Computed values

amorphous HfO2 between TiN(001) electrodes with 5.2 more O per nm², N atom (bonded to 5 Ti at 2.06 to 2.10 Å; 3.0 Å from the defect's centre; 4.3 Å into the electrode from the electrode's other outer plane) at an N vacancy (4.3 Å into the electrode from the electrode's outer plane) in a stack / r2SCAN meta-GGA (remark: one small model of the interface; the stack has a lower, rebuilt form; includes a wider rearrangement of the stack) / Bader charge of N (ground state): -1.72 e
GaN, As–B complex (As_N–B_Ga), q = +2 / r2SCAN meta-GGA / Bader charge of N (one atom 1.5 Å from the defect's centre): -1.67 e / Bader charge of N (mean over 2 atoms 2.1 Å from the defect's centre): -1.80 e / Bader charge of Ga (one atom 2.9 Å from the defect's centre): 1.47 e / Bader charge of Ga (mean over 2 atoms 3.0 Å from the defect's centre, the lower in value of 2 sorts there): 1.44 e / Bader charge of Ga (one atom 3.0 Å from the defect's centre, the higher in value of 2 sorts there): 1.62 e / Bader charge of Ga (mean over 2 atoms 3.1 Å from the defect's centre): 1.61 e
hydroxyl-covered β-Ga₂O₃(010) slab with 5.8 terminal and 5.8 bridging OH per nm² of surface, N atom (in C11H25HfN3; bonded to 2 C and Hf) of reacted HfCp(NMe2)3 (turned into C11H25HfN3 (with H2 from the slab, on O)), 0.73 nm⁻² coverage / r2SCAN on r2SCAN+rVV10 geometries (remark: other products may be lower) / Bader charge of N (ground state): -1.27 e / Bader charge of N (with the core hole, counting its charge): -1.19 e / adsorbate's gain of Bader electrons with the core hole (which overstates the charge transfer): 0.15
p(2×2) asymmetric-dimer phase of clean Si₀.₅Ge₀.₅(100), N atom (bonded to H and 2 C, and to Si of the surface) of intact adsorbed HNMe2, 0.82 nm⁻² coverage / r2SCAN on r2SCAN+rVV10 geometries (remark: one random arrangement of the alloy) / Bader charge of N (ground state): -1.35 e / Bader charge of N (with the core hole, counting its charge): -1.30 e / adsorbate's gain of Bader electrons with the core hole (which overstates the charge transfer): 0.26